Simulation summary

Calculations on Ga24SnSi7C8N24 (Cm) (element: N) with r2SCAN, initial state alone yield an average N 1s binding energy in the initial-state approximation of 395.06 eV and a site-to-site spread (max − min) of N 1s binding energies in the initial-state approximation of 0.27 eV.
With r2SCAN+rVV10, we obtain for Cu2CdGeTe4 (I-42m, no. 121) a mass density of 6.05 g/cm^3, an energy above the lowest-energy combination of other phases of 13 meV/atom and a cohesive energy of the solid of 3.14 eV/atom. Measurements on it find a density of 6.05 g/cm³ (tetragonal).
Calculations on Mg2Cd2TeSe3 (C2, no. 5) with r2SCAN yield a bulk modulus B of 47 GPa.
With r2SCAN, we obtain for Cu2HfSn(110) (Fm-3m, no. 225) a work function of 4.57 eV.
With r2SCAN+rVV10, we obtain for ScV3O9 (C2/c, no. 15) a modulus of elasticity in shear of 22 GPa and an elastic modulus of 54 GPa.
With r2SCAN, we obtain for Ca3Si4 (Immm, no. 71) a volume per atom of 22.3 A^3/atom.
With r2SCAN, we obtain for Na4Ge2Te5 (P-1, no. 2) an enthalpy of formation of -0.72 eV/atom.
With r2SCAN, we obtain for DyPdTl (P-62m, no. 189) (remark: 4f moments left out) a net magnetic moment μ of 0.00 μ_B/atom.